Computed values

Formula  Space group  Case  Functional  Near-Fermi-level density of states (DOS, window half-width ≈ 0.2 eV) [states/eV per atom]
CNRuW  P-6m2, hexagonal  under 9 GPa pressure  PBEsol  0.630